- La<sub>3</sub>N<sub>2</sub>S (space group P-3m1, #164): HSE06 (remark: doubtful: it includes the strain energy of another functional's geometry) formation energy -1.73 eV/atom
- MnSc<sub>2</sub>MgO<sub>6</sub> (space group R-3, #148), (11-20) facet, film thickness 7.9 Å: HSEsol calculated band gap 2.82 eV
- Ni<sub>3</sub>Pt<sub>2</sub>Fe<sub>3</sub>Mn<sub>2</sub> (space group P4mm, #99), point defect Au<sub>Ni</sub> (site 2 of 3), 16.7% Au-doped: LDA (remark: not the ground state) density of states within about 0.4 eV of the Fermi level 1.177 states/eV per atom, spin polarisation near the Fermi level -31.14 %, net spin moment of the cell 34.78 μB, largest spin moment on one atom 3.347 μB
- Nb<sub>2</sub>CN (space group P-6m2, #187), (11-20) facet, film thickness 7.5 Å: HSE06 work function 4.02 eV
- Ta2Nb5 (space group R-3m): HSE06 density of states within about 0.2 eV of the Fermi level 1.141 states/eV per atom
- Fe5PtPdNi3 (space group Amm2): SOGGA (remark: doubtful: it includes the strain energy of another functional's geometry) formation energy -0.07 eV/atom
- Bi<sub>2</sub>In<sub>2</sub>Ca (space group P6<sub>3</sub>/mmc, #194), (10-10) facet, film thickness 8.0 Å: r2SCAN+D3(BJ) surface energy 0.79 J/m2
- Mg2Rh (space group Cmcm), neutral O interstitial, 36-atom cell, Mg-rich: HSE06 (remark: doubtful: it includes the strain energy of another functional's geometry) formation energy -2.60 eV